Task: estimate the PBEsol ΔSCF on r²SCAN+rVV10 geometries result for a surface Ti atom (bonded to 8 Si, and to Cl and Si of the adsorbate; level with the adsorbate-free surface's top heavy atom; one of 2 alike) beside intact adsorbed SiCl2 on pristine C54 TiSi2(001) (coverage 0.64 × 10¹⁴ cm⁻²) (remark: its lab check passed, but had no case like this; the thin slab distorts; the surface is metastable, as it has a lower form; at best metastable, as a reacted form is lower).
Answer: core-level Ti 2p3/2 binding-energy shift (relative to the substrate's own line) 0.46 eV

Q: What does r²SCAN ΔSCF on r²SCAN+rVV10 geometries give for a surface Ti atom (bonded to 5 N, and to Br of the adsorbate; 0.1 Å above the adsorbate-free surface's top heavy atom; one of 2 alike) beside reacted Br2 (split into 2 × Br (on Ti)) on clean TiN(100) (coverage 0.86 × 10¹⁴ cm⁻²) (remark: its lab check passed, but had no case like this; other products may be lower)?
A: The core-level Ti 2p3/2 binding-energy shift (relative to the substrate's own line) is 0.49 eV, the initial-state part of the Ti 2p3/2 shift (relative to the substrate's own line) is 0.59 eV and the final-state (screening) part of the Ti 2p3/2 shift (relative to the substrate's own line) is -0.10 eV.

Q: What does HSE06 ΔSCF on r²SCAN+rVV10 geometries give for a surface Ti atom (bonded to 5 O, and to F of the adsorbate; 0.7 Å below the adsorbate-free surface's top heavy atom; one of 2 alike) beside intact adsorbed SiF4 on bare anatase TiO2(101) (coverage 0.86 per nm²) (remark: its lab check passed, but had no case like this; at best metastable, as a reacted form is lower; less sure for a transition metal in a compound)?
A: The core-level Ti 2p3/2 binding-energy shift (relative to the substrate's own line) is 0.02 eV.